FrPdH (#63) | r2SCAN+rVV10 | mean electron mass: 0.55 m_e
Mg6Te5S (#6) | GGA-PBEsol | mean electron mass: 0.21 m_e